DFT results

crystal; system; functional; remark; result
freestanding (1̄11)-oriented monoclinic ZrO₂ (P21/c) thin film with a thickness of 6 cation layers; clean surfaces, 2 La substituting for Zr and 1 O vacancy per 44 Å² cell, dopants in the central layers; LDA on r2SCAN+rVV10 geometries; not checked against measurements; "La dissolution energy from hexagonal-phase La₂O₃, with monoclinic ZrO₂ as by-product 0.757 eV per La; doping-induced change in vacuum-level offset (absolute value) 0.31 eV"
a free-standing (001) film of 6 cation layers cut from polar orthorhombic (Pca21) HfO2; polar axis c, 1×2 cell, with 2 × (OH⁻ added on the positive face and H⁺ added on the negative face), doped with 1 La for Hf and 1 F for O per 52 Å² cell, dopants in the outermost cation layer at the polarization's positive face; PBEsol on r2SCAN+rVV10 geometries; not checked against measurements; solution energy (taking up hexagonal La2O3 and HF and giving off monoclinic HfO2 and H2O) -2.194 eV per La
vacuum-separated Hf₀.₅Zr₀.₅O₂ (100) slab containing 6 cation planes and constructed from the non-centrosymmetric orthorhombic structure (space group Pca2_1); polar axis c, Hf and Zr in alternate planes, 1×2 cell, bare, doped with 1 La for Hf and 1 interstitial H per 51 Å² cell, dopants in the middle layers; PBEsol on r2SCAN+rVV10 geometries; not checked against measurements; dopant solution energy (H₂O and hexagonal La₂O₃ consumed, monoclinic HfO₂ formed) 0.473 eV per La